DFT results

Formula  Case  Theory  Remark  Base-10 logarithm of the reactive sticking coefficient, 250 °C
a-TiO2 (4.1 OH/nm²)  reaction O-H* + HfCl4 → O-HfCl3* + HCl at a full inhibitor layer of aniline (bound by aniline + OH* → C6H6N* + H2O; 2.7 per nm²), supercell area 1.46 nm², p_gas = 10 Pa  transition-state theory on rev-vdW-DF2//r2SCAN+rVV10  not checked against measurements; from a constrained structure, not a true saddle; one patch of a glass that a learned potential made; with estimated vibrations  0.0